Calculated properties

ordered Sc0.6Al0.4N (C2/m); SevenNet-0+D3(BJ) (machine-learned potential); formation enthalpy -1.8 eV per atom
CuPt-ordered GaP0.5As0.5 (11-20) (R3m), slab thickness = 7.8 Å; r2SCAN (remark: doubtful: it includes the strain energy of another functional's geometry); surface energy per unit area 0.8 J/m²
manganese rhenium sulfide MnReS4 (P-1); PET-OMat-S+D3(BJ) (machine-learned potential); average volume per atom 17 Å³ per atom
TiSiO4 (titanium orthosilicate) (Pmc2_1), (010) face, slab thickness = 15.3 Å; WC; electron affinity (EA) 3.4 eV
indium scandium nitride InSc2N3 (P-3m1), (10-10) face, slab thickness = 5.6 Å; LDA (remark: doubtful: it includes the strain energy of another functional's geometry); surface energy per unit area 2.9 J/m²
Mg6SiSn2 (Immm), (001) surface, 14.0 Å film; LDA (remark: doubtful: the gap is so narrow that the bands may be crossed or inverted); theoretical band gap 0.1 eV
Zr8CN7 (P-1), neutral Zr vacancy defect (site 2 of 4), supercell size: 32 atoms; PBE; mean outward relaxation of the nearest neighbours around the defect 0.103 angstrom; greatest distance moved by any host atom 0.108 angstrom
Sb2S3 (P-3m1), sheet, 1 layer; LDA; E_vac − E_VBM 6.0 eV